First-principles data

CCSD(T)//ωB97X-D3(BJ) gives the gas-phase dissociation InMe(OH) → In(OH) + CH3 (remark: not checked against measurements) a 0 K bond dissociation energy of 0.58 eV. r²SCAN-D4//ωB97X-D3(BJ) predicts that the gas-phase bond fission of InHCl yielding InCl + H (remark: not checked against measurements) has a 0 K bond dissociation energy of 0.92 eV. ωB97M-V//ωB97X-D3(BJ) predicts that the reaction Li(OH)(g) → Li(g) + OH(g) (remark: not checked against measurements) has a 0 K bond dissociation energy of 4.38 eV. ωB97M-V//ωB97X-D3(BJ) predicts that the dissociation of gaseous SiH2(SH) into SiH2 and SH (remark: not checked against measurements) has a 0 K bond dissociation energy of 2.75 eV. ωB97M-V//ωB97X-D3(BJ) gives the gas-phase bond fission of RhHCl yielding RhH + Cl (remark: not checked against measurements) a 0 K bond dissociation energy of 3.21 eV. B2GP-PLYP-D3(BJ)//ωB97X-D3(BJ) gives the gas-phase dissociation SbH2(SMe) → SbH2 + SMe (remark: not checked against measurements) a 0 K bond dissociation energy of 2.34 eV. B2GP-PLYP-D3(BJ)//ωB97X-D3(BJ) predicts that the gas-phase dissociation BCl2(OEt) → BCl2 + OEt (remark: not checked against measurements; a structure keeps a stray imaginary mode) has a 0 K bond dissociation energy of 5.81 eV. PBE0-D3(BJ)//ωB97X-D3(BJ) predicts that the gas-phase bond fission of IrCl(CO)3 yielding Ir(CO)3 + Cl (remark: not checked against measurements) has a 0 K bond dissociation energy of 3.93 eV. B2GP-PLYP-D3(BJ)//ωB97X-D3(BJ) predicts that the gas-phase dissociation Sc(OMe) → Sc + OCH3 (remark: not checked against measurements; spin-contaminated) has a 0 K bond dissociation energy of 4.52 eV. PBE0-D3(BJ)//ωB97X-D3(BJ) predicts that the dissociation of gaseous Ga(NCO)2 into Ga(NCO) and NCO (remark: not checked against measurements) has a 0 K bond dissociation energy of 2.11 eV. B2GP-PLYP-D3(BJ)//ωB97X-D3(BJ) predicts that the gas-phase dissociation EtOH → C2H5 + OH (parent molecule: ethanol) (remark: not checked against measurements) has a 0 K bond dissociation energy of 3.87 eV. r²SCAN-D4//ωB97X-D3(BJ) gives the gas-phase dissociation Ga(iPr) → Ga + iPr (remark: not checked against measurements) a 0 K bond dissociation energy of 2.01 eV. r²SCAN-D4//ωB97X-D3(BJ) gives the gas-phase dissociation V(O)Me3 → VMe3 + O (remark: not checked against measurements) a 0 K bond dissociation energy of 7.13 eV. r²SCAN-D4//ωB97X-D3(BJ) gives the gas-phase dissociation butyrolactone → C4H5O2 (SMILES O=C1[CH]CCO1) + H (parent molecule: γ-butyrolactone) (remark: not checked against measurements) a 0 K bond dissociation energy of 3.75 eV. B2GP-PLYP-D3(BJ)//ωB97X-D3(BJ) gives the gas-phase dissociation CoO2 → CoO + O (remark: not checked against measurements; a ground state's spin is unsure; spin-contaminated) a 0 K bond dissociation energy of 3.96 eV. PBE0-D3(BJ)//ωB97X-D3(BJ) gives the gas-phase dissociation InBr3(NHMe2) → InBr2(NHMe2) + Br (remark: not checked against measurements) a 0 K bond dissociation energy of 3.48 eV. PBE0-D3(BJ)//ωB97X-D3(BJ) gives the gas-phase dissociation SbCl2(NHMe) → SbCl2 + NHMe (remark: not checked against measurements) a 0 K bond dissociation energy of 2.53 eV. ωB97M-V//ωB97X-D3(BJ) gives the gas-phase dissociation SiCl2BrI → SiCl2I + Br (remark: not checked against measurements) a 0 K bond dissociation energy of 3.78 eV. r²SCAN-D4//ωB97X-D3(BJ) predicts that the gas-phase dissociation AlH2(OMe) → AlH(OMe) + H (remark: not checked against measurements) has a 0 K bond dissociation energy of 3.40 eV. r²SCAN-D4//ωB97X-D3(BJ) predicts that the gas-phase dissociation AsH2Me → AsH2 + CH3 (remark: not checked against measurements) has a 0 K bond dissociation energy of 2.44 eV. r²SCAN-D4//ωB97X-D3(BJ) predicts that the gas-phase dissociation AuMe(CO) → AuMe + CO (remark: not checked against measurements) has a 0 K bond dissociation energy of 1.69 eV. r²SCAN-D4//ωB97X-D3(BJ) predicts that the gas-phase dissociation InMe(OH)2 → In(OH)2 + CH3 (remark: not checked against measurements) has a 0 K bond dissociation energy of 2.34 eV. B2GP-PLYP-D3(BJ)//ωB97X-D3(BJ) predicts that the dissociation of gaseous AlH2(PH3) into AlH2 and PH3 (remark: not checked against measurements) has a 0 K bond dissociation energy of 0.57 eV. B2GP-PLYP-D3(BJ)//ωB97X-D3(BJ) gives the gas-phase bond fission of PtCl(CO) yielding Pt(CO) + Cl (remark: not checked against measurements) a 0 K bond dissociation energy of 2.98 eV. r²SCAN-D4//ωB97X-D3(BJ) gives the gas-phase dissociation HfCl3(O2CH) → HfCl3 + O2CH (remark: not checked against measurements) a 0 K bond dissociation energy of 5.32 eV. ωB97M-V//ωB97X-D3(BJ) predicts that the gas-phase dissociation RhCp(CO)(CNMe) → RhCp(CNMe) + CO (CNMe: methyl isocyanide) (remark: not checked against measurements; a ground state's spin is unsure) has a 0 K bond dissociation energy of 2.22 eV. B2GP-PLYP-D3(BJ)//ωB97X-D3(BJ) gives the gas-phase dissociation Ni(EtCp)H → NiH + EtCp (remark: not checked against measurements; spin-contaminated) a 0 K bond dissociation energy of 3.09 eV. ωB97M-V//ωB97X-D3(BJ) predicts that the dissociation of gaseous AlCl(OH2) into AlCl and H2O (remark: not checked against measurements) has a 0 K bond dissociation energy of 0.31 eV. ωB97M-V//ωB97X-D3(BJ) gives the gas-phase dissociation n-C3F7I → CF2ICF2 + CF3 (parent molecule: heptafluoro-1-iodopropane) (remark: not checked against measurements) a 0 K bond dissociation energy of 3.91 eV. ωB97M-V//ωB97X-D3(BJ) gives the gas-phase dissociation InPhCl2 → InCl2 + Ph (remark: not checked against measurements) a 0 K bond dissociation energy of 3.14 eV. ωB97M-V//ωB97X-D3(BJ) gives the gas-phase dissociation WF5(OSiMe3) → WF4(OSiMe3) + F (remark: not checked against measurements) a 0 K bond dissociation energy of 4.88 eV. r²SCAN-D4//ωB97X-D3(BJ) predicts that the gas-phase bond fission of SnH2(OH) yielding SnH(OH) + H (remark: not checked against measurements) has a 0 K bond dissociation energy of 1.61 eV.